DFT results

Compound; Space group; Theory; Remark; Result
GaZn3; I4/mmm, No. 139; DFT (r2SCAN); elastically unstable; "elastic modulus c11 153 GPa; elastic modulus c12 49.1 GPa; elastic modulus c13 45.7 GPa; elastic modulus c33 152 GPa; elastic modulus c44 -5.5 GPa; elastic modulus c66 -6.2 GPa"
C8H18Cd2Cl4N2O6; P2_1/c, No. 14; r²SCAN + SOC; -; r2SCAN Eg w/ SOC 4.93 eV